r2SCAN, for the best-conducting or the mean polarisation gives tetragonal Hf3P in P4_2/n, tetragonal (remark: above a zero of ε1 at 0.96 eV that is too damped to count) an energy of the lowest plasmon for the best-conducting or the mean polarisation of 19.19 eV.
r2SCAN+rVV10 gives triclinic CsSb2S4 in P-1, triclinic a shear modulus of 13 GPa and a Young's modulus of 32 GPa.
DFT-r2SCAN gives cristobalite-type BPO4 in I-4, tetragonal a net magnetic moment of 0.00 μB per atom.
r2SCAN+rVV10 predicts that the (1 1 1) surface plane of tetragonal MgIn2Ge2 in P4/mbm, tetragonal has a surface energy of 0.51 J/m².
DFT-r2SCAN predicts that rhombohedral K4Ta3NbO12 in R-3m, rhombohedral has a bulk modulus of 206 GPa.
HSEsol gives tetragonal TlSe in I4/mcm a calculated band gap of 0.48 eV. Experiment gives TlSe (I4/mcm) a band gap of 0.74 eV (298 K).
Meep, on r2SCAN gives hexagonal Tm6CoTe2 in P-62m, hexagonal a wire-grid extinction ratio at 365 nm of 23.8 dB and a wire-grid transmittance at 365 nm of 65 %.
DFT-r2SCAN gives Lu2MoO6 in C2/c (gap: HSE06, wavelength: 589, thickness: 500) a calculated Kane energy of the transition across the least direct gap of 0.00 eV.
r2SCAN+rVV10 predicts that the (1 0 0) surface plane of monoclinic Ag2ZnSiO4 in Pc, monoclinic (remark: may be polar) has a surface energy of 1.03 J/m².
DFT-r2SCAN gives the (1 0 5) surface plane of tetragonal Hf2Ta2Rh in I4/mmm, tetragonal a work function of 4.49 eV.
DFT-r2SCAN predicts that tetragonal NaCuTe in P4/nmm, tetragonal has a calculated band gap of 1.23 eV.
r2SCANh predicts that Cu2BeGeS4 in I-42m has an electronic permittivity of 6.79, a lowest optical vibration at Γ of 105 cm⁻¹ and a highest vibration at Γ, with the longitudinal shift of 572 cm⁻¹.